First-principles data

| crystal | space group | case | method | remark | result |
|---|---|---|---|---|---|
| BiIO4 | Pca2_1 | P(O) defect (site 2 of 4), 1 in every 16 substituted | OFR2 | doubtful: it includes the strain energy of another functional's geometry | substitution energy 4.27 eV |
| Sc8GeAs5 | I-4 | neutral V(As) defect (site 2 of 2), 28 atoms per supercell, pure elements as reference | r2SCAN meta-GGA | - | defect formation enthalpy ΔHf 4.07 eV |
| In2PSb | I-42d | - | GAM | - | calculated electronic band gap 0.00 eV |
| Sc3AsSe2 | C2/m | (010) surface, 17.2 Å film | r2SCAN meta-GGA | - | calculated electronic band gap 0.00 eV |
| Pt3Se4Te2 | - | sheet | r2SCAN meta-GGA | - | cell length a 3.800 Å; unit cell dimension b 19.73 Å; thickness d from the bottommost to the topmost atom 2.863 Å |
| Cd2SnGeAs4 | I-42m | neutral Cu(i) defect, 32 atoms/cell | SCAN+rVV10 | - | near-Fermi-level density of states (DOS, window half-width ≈ 0.4 eV) 0.136 states/eV per atom |
| CaPt2GeSi | P4/nmm | neutral Pt(i) defect, 30 atoms per supercell, pure elements as reference | DFT (PBEsol) | - | defect formation enthalpy ΔHf 1.05 eV |
| PtAgCu2 | I4/mmm | - | r2SCAN meta-GGA | - | near-Fermi-level density of states (DOS, window half-width ≈ 0.4 eV) 0.281 states/eV per atom |
| MnFeSi2 | P4/mmm | neutral Mn-on-Fe antisite, 32-atom cell | DFT (PBEsol) | - | near-Fermi-level density of states (DOS, window half-width ≈ 0.4 eV) 0.737 states/eV per atom; spin polarization P close to the Fermi level -8.53 %; net spin magnetization integrated over the cell 2.001 μB; maximum site-projected spin moment 0.308 μB |
| Y2Nb2C3 | P-1 | neutral Y(Nb) defect, 35 atoms per supercell, pure elements as reference | r2SCAN+D3(BJ)-ATM | doubtful: it includes the strain energy of another functional's geometry | defect formation enthalpy ΔHf 0.82 eV |
| Ti5Sn3 | P6_3/mcm | Si(Ti) defect (8-fold site), 1 in every 20 substituted | DFT (PBEsol) | - | near-Fermi-level density of states (DOS, window half-width ≈ 0.4 eV) 0.917 states/eV per atom |
| Au2GeBi2 | P-1 | (110) facet, 7.7 Å thick layer | HSE06 hybrid DFT | doubtful: it includes the strain energy of another functional's geometry | surface energy σ 0.32 J/m² |
| CuZnBi | Cmcm | sheet, 2 layers | vdW-DF2 | - | near-Fermi-level density of states (DOS, window half-width ≈ 0.2 eV) 0.320 states/eV per atom |
| Zr2CuP | Amm2 | Mn(Cu) defect, 1 in every 7 substituted | r2SCAN meta-GGA | - | cell length a 3.689 Å; unit cell dimension b 3.708 Å; c 9.987 Å; avg. dopant–NN distance (2 neighbors) 2.395 Å; ΔV/V (per-atom volumes) -0.084 % |
| TiCu3Ag5 | Imm2 | - | DFT (PBEsol) | - | average volume per atom 14.9 Å³/atom |
| famatinite-type InGa3P4 | - | - | mBJ | - | calculated widest gap in the density of states around EF 2.331 eV; calculated electronic gap between occupied and empty levels 2.331 eV |